{"compound": "Mo2C (101) covered by Mo (110)", "method": "r2SCAN+rVV10", "work of separation [J/m2]": 4.62, "work of adhesion (limited to the metal's work of cohesion) [J/m2]": 4.62, "contact angle [degrees]": 68.2, "interlayer distance at the interface [Å]": 1.60}
{"compound": "SnO2 (100) grown on SnS2 (0001), fit 2", "method": "r2SCAN+rVV10", "work of separation [J/m2]": 0.286, "minimum atom–atom distance between film and substrate [Å]": 3.01, "interfacial dipole [eV]": 0.329}
{"compound": "Ti (10-11) grown on GeS (100)", "method": "r2SCAN+rVV10", "minimum atom–atom distance between film and substrate [Å]": 2.27, "interfacial dipole [eV]": -0.683}
{"compound": "tetragonal GeO2 (101) grown on BeO (10-10)", "method": "r2SCAN+rVV10", "work of separation [J/m2]": 1.75, "minimum atom–atom distance between film and substrate [Å]": 1.59, "interfacial dipole [eV]": 0.661}
{"compound": "SrN2O6 (100) on ZnO (11-20)", "method": "r2SCAN+rVV10 with HSE06 band edges", "VBO (film − the substrate) [eV]": -1.89, "CBO (film − the substrate) [eV]": 1.37}
{"compound": "CaCrO4 (100) on hexagonal MoTe2 (0001)", "method": "r2SCAN+rVV10 with HSE06 band edges", "VBO (film − the substrate) [eV]": -3.06, "CBO (film − the substrate) [eV]": -0.710}
{"compound": "hexagonal AlNb2ZrC2", "space_group": "P6_3/mmc, hexagonal", "method": "r²SCAN", "calculated band gap [eV]": 0.00}
{"compound": "Fm-3m Pt(110) on Im-3m Ta(110), fit 4", "method": "r2SCAN+rVV10", "work of separation [J/m2]": 5.77, "minimum atom–atom distance between film and substrate [Å]": 2.56, "work function difference (film minus the substrate) [eV]": 0.471}
{"compound": "Si (100) with a Ni3Ge overlayer", "method": "r²SCAN", "γ_int [J/m2]": 0.155}
{"compound": "Ti2Ta5V2Ge3C6", "space_group": "P63/mmc", "method": "r²SCAN", "volume per atom [Å3/atom]": 12.5}
{"compound": "Si (110) with an IrGe overlayer", "method": "r²SCAN", "γ_int [J/m2]": -0.0705}
{"compound": "tetragonal Ir2ZrMg2", "space_group": "P4_12_12, tetragonal", "method": "r²SCAN", "volume per atom [Å3/atom]": 17.3}
{"compound": "KMgF3 (100) on orthorhombic perovskite BaTiO3 (010), fit 3", "method": "r2SCAN+rVV10 with HSE06 band edges", "VBO (film − the substrate) [eV]": -2.59, "CBO (film − the substrate) [eV]": 3.69}
{"compound": "SrGeO3 (10-1) on GeS (100)", "method": "r2SCAN+rVV10 with HSE06 band edges", "VBO (film − the substrate) [eV]": -3.67, "CBO (film − the substrate) [eV]": -0.0916}
{"compound": "I4/mmm KAgO(101) on P63/mmc WS2(0001)", "method": "r2SCAN+rVV10", "work of separation [J/m2]": 0.246, "minimum atom–atom distance between film and substrate [Å]": 3.00, "interfacial dipole [eV]": -1.29}
{"compound": "Li2Te (111) grown on CaMg2Sb2 (0001), fit 2", "method": "r2SCAN+rVV10", "work of separation [J/m2]": 0.444, "minimum atom–atom distance between film and substrate [Å]": 2.65, "interfacial dipole [eV]": -0.592}
{"compound": "Rh3Ti on amorphous ZrO2", "method": "r2SCAN with HSE06 band edges", "remark": "a learned potential made the glass; doubtful", "p-type barrier height [eV]": 3.39}
{"compound": "Au (100) grown on ZnSb2O6 (100)", "method": "r2SCAN+rVV10", "minimum atom–atom distance between film and substrate [Å]": 2.17, "interfacial dipole [eV]": -1.39}
{"compound": "P4/mbm RbAlF4(100) on Pmn21 Cu2CdSiS4(110)", "method": "r2SCAN+rVV10", "work of separation [J/m2]": 0.358, "minimum atom–atom distance between film and substrate [Å]": 2.26, "interfacial dipole [eV]": -0.637}
{"compound": "Ge/GaAs1−xSbx (x = 0.5), strained to GaAs0.8125Sb0.1875 (110)", "method": "HSE06+SOC", "remark": "this method failed a lab check: barrier for electrons", "CBO (second layer − the first layer) [eV]": 0.332}
{"compound": "Pm-3m PrCd(100) on Fm-3m NaCl(100)", "method": "r2SCAN+rVV10", "remark": "this method failed a lab check: work of separation", "work of separation [J/m2]": 0.765}
{"compound": "Pmmn TaNi3(010) on F-43m BAs(100), fit 2", "method": "r2SCAN+rVV10", "remark": "this method failed a lab check: work of separation", "work of separation [J/m2]": 3.49}
{"compound": "perovskite calcium tin oxide", "method": "r²SCAN", "heat of formation [eV atom⁻¹]": -2.50}
{"compound": "CaF2 (110) on cubic LaAlO3 (110)", "method": "r2SCAN+rVV10 with HSE06 band edges", "VBO (film − the substrate) [eV]": -2.85, "CBO (film − the substrate) [eV]": 1.78}
{"compound": "β-Al0.25In0.5Ga1.25O3/β-Al1.5In0.25Ga0.25O3, strained to β-Ga2O3 (010)", "method": "a dielectric-dependent hybrid+SOC", "remark": "this method failed a lab check: barrier for holes", "VBO (first layer − the second layer) [eV]": 0.298}
{"compound": "bilayer of ZrSe3", "method": "r2SCAN+rVV10", "out-of-plane interlayer force constant per unit area [GPa/nm]": 57.4, "tangential interface stiffness (Kt) [GPa/nm]": 15.3, "interlayer gap between outermost atomic planes [Å]": 3.16}
{"compound": "P63/mmc WS2(0001) on P-3m1 Ge2Sb2Te5(0001)", "method": "r2SCAN+rVV10", "work of separation [J/m2]": 0.275, "minimum atom–atom distance between film and substrate [Å]": 3.54, "interfacial dipole [eV]": 0.0727}
{"compound": "In2AsP (110) with a TiGe2 overlayer", "method": "r2SCAN with HSE06 band edges", "remark": "this method failed a lab check: a barrier's change between two contacts on one III–V crystal; this method failed a lab check: a barrier's change between two nitrides or other such compounds on Si or Ge", "n-type barrier height [eV]": -0.138, "p-type barrier height [eV]": 0.889}
{"compound": "Pt (100) grown on BaSnO3 (100)", "method": "r2SCAN+rVV10", "remark": "this method failed a lab check: work of separation", "work of separation [J/m2]": 2.00}
{"compound": "Pm-3m KMgF3(100) on Fm-3m CsH(100)", "method": "r2SCAN+rVV10 with HSE06 band edges", "VBO (film − the substrate) [eV]": -4.35, "CBO (film − the substrate) [eV]": 2.23}
{"compound": "AgBr (100) on SiB3 (010)", "method": "r2SCAN+rVV10 with HSE06 band edges", "VBO (film − the substrate) [eV]": -0.151, "CBO (film − the substrate) [eV]": -0.396}
{"compound": "Fm-3m RbI(100) on P21/c Ba2TiO4(10-1)", "method": "r2SCAN+rVV10 with HSE06 band edges", "VBO (film − the substrate) [eV]": 0.233, "CBO (film − the substrate) [eV]": -0.926}